compound & symmetry & case & theory & result & experiment \\
\hline
Y₃InO₆ (yttrium indium oxide) & R3 & - & DFT (PBEsol) & bulk modulus 150 GPa & - \\
trigonal BaSi₂ & - & at p = 2 GPa & hybrid DFT (HSE06) & calculated band gap 0.00 eV & BaSi2 (orthorhombic, BaSi2 type, Pnma) at ambient pressure: band gap 1.3 eV (300 K, indirect; one of two listed values) \\
PSbSiZn & Cc & biaxial ε∥ = -1.5%, (001) plane & CHGNet 0.3.0 (machine-learned potential) & energy relative to the unstrained cell 1.012 meV/atom; mean in-plane stress, positive in tension -0.481 GPa & - \\
ScNiAs (scandium nickel arsenide) & F4̄3m & biaxial ε∥ = -0.5%, (001) plane & hybrid DFT (HSE06) & calculated smallest direct gap 1.641 eV & - \\